Relaxed structures from a DFT study of the reaction O-MoF5* + H2O → O-MoF4(OH)* + HF (co-reactant's ligand exchange; following O-H* + MoF6 → O-MoF5* + HF; the grafted Mo is bonded to one O and one OH of the surface) on amorphous InGaZnO4 with 6.9 OH per nm²

They can include metastable forms and reference structures, such as a clean host or a free molecule. Learned potentials proposed many of the starting structures, and made any amorphous part.

A slab (F5Ga12H15In12MoO56Zn12), relaxed in r2SCAN+rVV10 with the first 49 atoms held:
113
Lattice="10.829 0 0 0.3179 10.7511 0 0 0 27.5" pbc="T T F"
H 6.159 1.301 6.038
H 9.985 6.903 6
O 6.706 1.677 6.732
H 1.831 8.44 6.737
O 10.09 6.826 6.95
O 8.868 9.608 7.05
H 6.772 5.285 7.134
O 2.513 8.651 7.381
H 3.297 10.146 7.561
Zn 3.717 7.121 7.902
Zn 6.086 3.032 8.03
O 6.423 4.947 7.963
O 2.601 5.678 8.016
In 7.698 0.346 8.124
Zn 0.766 6.134 8.088
Ga 9.493 8.29 8.071
O 3.888 10.652 8.162
O 5.386 7.717 8.442
O 4.489 2.702 9.114
O 0.259 7.92 9.051
O 1.716 3.176 9.243
Zn 1.709 9.127 9.236
Ga 4.83 9.322 9.173
O 7.258 2.042 9.269
In 2.622 1.39 9.402
H 9.552 5.044 9.396
O 10.501 5.272 9.447
O 6.345 10.305 9.376
O 8.415 7.617 9.45
In 3.377 4.463 9.578
In 6.727 6.307 9.645
O 9.246 10.389 9.787
O 0.994 0.127 9.881
O 3.435 8.629 10.243
In 5.629 1.426 10.6
O 8.09 4.944 10.619
O 4.987 5.459 10.582
Ga 10.218 0.599 10.681
O 9.913 2.411 10.734
Zn 8.079 2.971 10.749
In 10.23 7.105 10.838
In 7.68 9.351 10.783
In 0.573 3.853 10.89
O 3.678 0.929 11.12
O 2.184 5.177 11.183
Zn 4.381 7.154 11.381
O 6.287 7.765 11.385
O 6.467 2.804 11.964
Zn 2.419 8.977 11.968
O 0.568 8.493 11.893
O 6.601 0.077 11.998
O 1.522 2.342 12.114
O 10.379 5.519 12.204
Zn 5.671 4.559 12.262
O 8.772 8.332 12.442
O 9.965 0.337 12.521
Ga 8.676 4.925 12.483
Ga 2.892 1.19 12.867
O 3.315 7.318 12.903
Ga 7.131 7.544 13.034
Ga 10.3 9.34 13.099
O 7.165 5.724 13.218
O 8.875 3.25 13.253
In 2.337 5.426 13.274
O 3.05 10.104 13.329
In 10.748 2.176 13.466
In 6.558 1.3 13.6
O 4.287 4.611 13.639
O 4.451 1.656 13.867
O 5.999 8.465 14.17
Zn 4.063 8.594 14.178
O 1.662 1.362 14.463
O 1.056 4.061 14.527
O 1.299 6.626 14.745
Ga 4.73 3.244 14.754
O 10.799 9.671 14.845
O 6.592 2.979 14.951
Ga 8.415 3.347 15.147
H 6.273 5.874 15.13
O 7.325 0.092 15.219
H 1.845 7.319 15.185
Zn 1.884 10.348 15.219
O 9.219 5.007 15.305
O 9.771 2.088 15.448
O 8.49 8.026 15.427
Ga 7.078 9.157 15.472
Ga 0.252 5.362 15.687
O 2.814 8.701 15.703
Zn 9.206 0.32 15.794
O 6.655 5.942 16.021
In 1.594 2.599 16.105
F 4.353 6.378 16.091
O 3.687 3.195 16.302
Ga 8.544 6.403 16.3
Zn 10.388 8.449 16.287
H 3.111 8.53 16.605
O 10.33 6.675 16.895
O 1.478 0.72 17.029
H 3.976 3.825 16.978
O 6.068 8.392 16.966
O 0.707 4.184 17.179
O 7.937 3.37 17.28
O 10.013 10.054 17.388
H 7.099 3.81 17.503
Mo 5.557 6.797 17.515
H 0.716 0.502 17.581
H 8.612 3.718 17.875
H 1.008 4.607 17.988
F 5.382 4.911 17.971
F 7.629 6.505 17.99
F 3.856 7.393 18.075
H 9.415 9.966 18.133
F 5.78 7.021 19.336

A slab (F5Ga12H15In12MoO56Zn12), relaxed in r2SCAN+rVV10 with the first 49 atoms held:
113
Lattice="10.829 0 0 0.3179 10.7511 0 0 0 27.5" pbc="T T F"
H 6.159 1.301 6.038
H 9.985 6.903 6
O 6.706 1.677 6.732
H 1.832 8.44 6.737
O 10.09 6.826 6.95
O 8.868 9.608 7.05
H 6.772 5.285 7.134
O 2.513 8.651 7.381
H 3.297 10.146 7.561
Zn 3.717 7.121 7.902
Zn 6.086 3.032 8.03
O 6.423 4.947 7.963
O 2.601 5.678 8.016
In 7.698 0.346 8.124
Zn 0.766 6.134 8.088
Ga 9.493 8.29 8.071
O 3.888 10.652 8.162
O 5.386 7.717 8.442
O 4.489 2.702 9.114
O 0.259 7.92 9.051
O 1.716 3.176 9.243
Zn 1.709 9.127 9.236
Ga 4.83 9.322 9.173
O 7.258 2.042 9.269
In 2.622 1.39 9.402
H 9.552 5.044 9.396
O 10.501 5.272 9.447
O 8.415 7.617 9.45
O 6.345 10.305 9.376
In 3.377 4.463 9.578
In 6.727 6.307 9.645
O 9.246 10.39 9.787
O 0.994 0.127 9.881
O 3.435 8.628 10.243
In 5.629 1.426 10.6
O 8.09 4.944 10.619
O 4.987 5.459 10.582
Ga 10.218 0.599 10.681
O 9.913 2.411 10.734
Zn 8.079 2.971 10.749
In 10.23 7.105 10.838
In 7.68 9.351 10.783
In 0.573 3.853 10.89
O 3.678 0.929 11.12
O 2.184 5.177 11.183
Zn 4.381 7.154 11.381
O 6.286 7.765 11.385
O 6.467 2.804 11.964
Zn 2.419 8.978 11.968
O 0.574 8.486 11.917
O 6.592 0.096 11.954
O 1.521 2.37 12.236
O 10.395 5.523 12.206
Zn 5.676 4.582 12.27
O 8.789 8.325 12.35
Ga 8.669 4.973 12.435
O 10.023 0.336 12.541
Ga 2.889 1.227 12.83
O 3.285 7.346 12.891
Ga 10.246 9.319 13.084
O 8.913 3.299 13.203
O 7.15 5.706 13.191
Ga 7.164 7.569 13.151
In 2.297 5.451 13.273
O 2.963 10.178 13.308
In 6.418 1.292 13.564
In 10.745 2.179 13.572
O 4.265 4.66 13.644
O 4.353 1.725 13.893
O 5.948 8.62 14.117
Zn 4.075 8.587 14.176
O 0.983 4.07 14.574
O 1.516 1.335 14.748
O 1.215 6.641 14.698
Ga 4.698 3.312 14.784
O 8.226 7.769 14.931
O 10.666 9.644 14.877
Zn 1.771 10.227 14.934
O 7.24 0.105 15.02
O 6.543 2.976 14.975
Ga 8.338 3.343 14.991
H 1.766 7.334 15.126
H 6.06 5.87 15.202
O 9.598 2.065 15.477
Ga 7.14 9.166 15.482
O 9.127 4.88 15.554
O 2.742 8.717 15.614
Zn 9.048 0.298 15.68
Ga 0.177 5.418 15.71
F 4.242 6.561 16.045
O 6.489 5.907 16.073
In 1.605 2.737 16.227
Ga 8.407 6.443 16.207
O 3.697 3.287 16.344
H 3.051 8.533 16.51
Zn 10.486 8.575 16.519
O 10.166 6.772 16.805
O 5.998 8.479 16.879
H 3.961 3.966 16.99
O 8.761 9.586 16.95
O 0.993 4.521 17.2
Mo 5.45 6.923 17.498
O 1.269 1.31 17.714
H 1.144 10.641 17.74
O 0.855 9.64 17.772
F 7.518 6.676 17.922
H 8.556 9.772 17.871
H 0.506 4.605 18.025
F 4.985 5.142 18.049
F 3.766 7.684 18.014
H 1.572 9.152 18.191
H 1.44 1.612 18.609
F 5.686 7.221 19.307

A slab (F5Ga12H13In12MoO55Zn12), relaxed in r2SCAN+rVV10 with the first 49 atoms held:
110
Lattice="10.829 0 0 0.3179 10.7511 0 0 0 27.5" pbc="T T F"
H 6.159 1.301 6.038
H 9.985 6.903 6
O 6.706 1.677 6.732
H 1.832 8.44 6.737
O 10.09 6.826 6.95
O 8.868 9.608 7.05
H 6.772 5.285 7.134
O 2.513 8.651 7.381
H 3.297 10.146 7.561
Zn 3.717 7.121 7.902
Zn 6.086 3.032 8.03
O 6.423 4.947 7.963
O 2.601 5.678 8.016
In 7.698 0.346 8.124
Zn 0.766 6.134 8.088
Ga 9.493 8.29 8.071
O 3.888 10.652 8.162
O 5.386 7.717 8.442
O 4.489 2.702 9.114
O 0.259 7.92 9.051
O 1.716 3.176 9.243
Zn 1.709 9.127 9.236
Ga 4.83 9.322 9.173
O 7.258 2.042 9.269
In 2.622 1.39 9.402
H 9.552 5.044 9.396
O 10.501 5.272 9.447
O 8.415 7.617 9.45
O 6.345 10.305 9.376
In 3.377 4.463 9.578
In 6.727 6.307 9.645
O 9.246 10.39 9.787
O 0.994 0.127 9.881
O 3.435 8.628 10.243
In 5.629 1.426 10.6
O 8.09 4.944 10.619
O 4.987 5.459 10.582
Ga 10.218 0.599 10.681
O 9.913 2.411 10.734
Zn 8.079 2.971 10.749
In 10.23 7.105 10.838
In 7.68 9.351 10.783
In 0.573 3.853 10.89
O 3.678 0.929 11.12
O 2.184 5.177 11.183
Zn 4.381 7.154 11.381
O 6.286 7.765 11.385
O 6.467 2.804 11.964
Zn 2.419 8.978 11.968
O 0.573 8.498 11.887
O 6.575 0.075 11.961
O 1.523 2.353 12.134
O 10.391 5.538 12.215
Zn 5.667 4.568 12.269
Ga 8.669 4.976 12.433
O 8.781 8.335 12.392
O 9.973 0.349 12.518
Ga 2.868 1.188 12.856
O 3.296 7.324 12.906
Ga 7.151 7.56 13.118
Ga 10.276 9.348 13.056
O 8.914 3.295 13.177
O 7.16 5.711 13.206
In 2.303 5.451 13.282
O 3.017 10.117 13.335
In 10.744 2.17 13.47
In 6.437 1.231 13.589
O 4.278 4.641 13.664
O 4.384 1.69 13.885
O 5.973 8.518 14.191
Zn 4.06 8.599 14.195
O 1.604 1.352 14.498
O 1.002 4.059 14.546
Ga 4.725 3.273 14.772
O 1.212 6.622 14.767
O 10.734 9.657 14.833
O 7.311 0.03 15.048
O 6.569 2.907 14.987
Ga 8.362 3.273 14.965
O 8.333 7.729 15.077
H 6.069 5.895 15.203
H 1.778 7.303 15.2
Zn 1.839 10.333 15.202
O 9.667 2.027 15.414
Ga 7.165 9.108 15.522
O 9.133 4.793 15.569
Ga 0.192 5.325 15.746
O 2.751 8.71 15.688
Zn 9.127 0.287 15.778
Zn 10.227 8.287 16.012
In 1.624 2.622 16.109
O 6.48 5.857 16.082
F 4.239 6.531 16.117
O 3.7 3.203 16.326
Ga 8.376 6.292 16.291
H 3.045 8.496 16.583
O 10.172 6.649 16.86
O 1.262 0.762 17.029
H 3.926 3.887 16.979
O 6.088 8.4 16.952
O 8.966 9.582 17.004
O 0.97 4.308 17.192
Mo 5.46 6.865 17.561
H 1.614 0.544 17.896
H 0.512 4.35 18.036
F 7.517 6.501 17.996
H 8.921 9.652 17.961
F 5.038 5.073 18.07
F 3.82 7.652 18.087
F 5.714 7.142 19.37

A slab (F4Ga12H14In12MoO56Zn12), relaxed in r2SCAN+rVV10 with the first 49 atoms held:
111
Lattice="10.829 0 0 0.3179 10.7511 0 0 0 27.5" pbc="T T F"
H 6.159 1.301 6.038
H 9.985 6.903 6
O 6.706 1.677 6.732
H 1.831 8.44 6.737
O 10.09 6.826 6.95
O 8.868 9.608 7.05
H 6.772 5.285 7.134
O 2.513 8.651 7.381
H 3.297 10.146 7.561
Zn 3.717 7.121 7.902
Zn 6.086 3.032 8.03
O 6.423 4.947 7.963
O 2.601 5.678 8.016
In 7.698 0.346 8.124
Zn 0.766 6.134 8.088
Ga 9.493 8.29 8.071
O 3.888 10.652 8.162
O 5.386 7.717 8.442
O 4.489 2.702 9.114
O 0.259 7.92 9.051
O 1.716 3.176 9.243
Zn 1.709 9.127 9.236
Ga 4.83 9.322 9.173
O 7.258 2.042 9.269
In 2.622 1.39 9.402
H 9.552 5.044 9.396
O 10.501 5.272 9.447
O 6.345 10.305 9.376
O 8.415 7.617 9.45
In 3.377 4.463 9.578
In 6.727 6.307 9.645
O 9.246 10.389 9.787
O 0.994 0.127 9.881
O 3.435 8.629 10.243
In 5.629 1.426 10.6
O 8.09 4.944 10.619
O 4.987 5.459 10.582
Ga 10.218 0.599 10.681
O 9.913 2.411 10.734
Zn 8.079 2.971 10.749
In 10.23 7.105 10.838
In 7.68 9.351 10.783
In 0.573 3.853 10.89
O 3.678 0.929 11.12
O 2.184 5.177 11.183
Zn 4.381 7.154 11.381
O 6.287 7.765 11.385
O 6.467 2.804 11.964
Zn 2.419 8.977 11.968
O 0.56 8.508 11.88
O 6.592 0.073 11.989
O 1.528 2.349 12.125
O 10.396 5.544 12.209
Zn 5.659 4.554 12.268
Ga 8.679 4.98 12.432
O 8.76 8.331 12.448
O 9.966 0.344 12.522
Ga 2.885 1.179 12.871
O 3.289 7.308 12.896
Ga 7.115 7.544 13.051
Ga 10.288 9.341 13.089
O 8.923 3.311 13.181
O 7.178 5.72 13.225
In 2.302 5.431 13.289
O 3.038 10.102 13.333
In 10.761 2.169 13.477
In 6.493 1.241 13.618
O 4.279 4.621 13.652
O 4.429 1.673 13.88
O 5.953 8.455 14.154
Zn 4.007 8.554 14.222
O 1.654 1.363 14.484
O 1.002 4.061 14.552
Ga 4.738 3.261 14.771
O 1.222 6.622 14.753
O 10.745 9.65 14.845
O 6.601 2.93 14.981
Ga 8.394 3.338 14.978
O 7.274 0.034 15.205
H 6.121 5.928 15.218
H 1.76 7.325 15.188
Zn 1.824 10.361 15.247
O 9.668 2.051 15.396
O 8.407 7.927 15.448
Ga 7.021 9.104 15.491
O 9.151 4.878 15.569
O 2.718 8.712 15.704
Zn 9.144 0.285 15.771
Ga 0.219 5.359 15.761
F 4.3 6.586 16.015
In 1.63 2.619 16.119
O 6.528 5.906 16.098
O 3.707 3.2 16.312
Zn 10.303 8.41 16.258
Ga 8.448 6.345 16.434
H 3.015 8.505 16.601
O 10.266 6.667 16.947
O 1.402 0.753 17.04
H 3.929 3.882 16.969
O 6.002 8.452 16.97
O 0.993 4.314 17.183
O 9.925 10.022 17.369
Mo 5.451 6.863 17.549
H 0.643 0.554 17.602
F 4.907 5.091 18.021
H 0.641 4.425 18.069
O 7.441 6.403 18.068
F 3.763 7.554 18.06
H 9.321 9.962 18.113
H 7.7 6.761 18.923
F 5.659 7.199 19.388
